DFT results

At the DFT-PBE level, Ca2Pd9B5 in P3m1 shows a density ρ of 7.41 g cm⁻³, an energy relative to competing phases of 107 meV/atom, an atomization energy per atom of 4.64 eV/atom and a D(E<sub>F</sub>) of 0.50 per eV per atom.